DFT results

[mBEEF] Al1 C2 Sb1 Zr4 (space group P-6m2): heat of formation = -0.8 eV/atom